Simulation summary

| crystal | symmetry | theory | index of refraction at 589 nm along a principal axis tilted 47° from a | index of refraction at 589 nm along a principal axis tilted 44° from a | refractive index at 589 nm for light polarized at 34° to b |
|---|---|---|---|---|---|
| V3O4F2 | P1 | r²SCAN+U shifted to the HSE06 gap | 2.29 | 1.97 | 2.66 |